First-principles data

Calculations on orthorhombic TaWN₂ [Pmm2, #25] with PBE yield an electronic DOS in a window of about ±0.4 eV centered on the Fermi energy of 0.401 states/eV per atom.
With PBE, we obtain for cubic BST50 (BaSrTi₂O₆) [Fm-3m, #225] a highest phonon frequency at q = 0 for the cell used in the calculation of 749.7 cm⁻¹.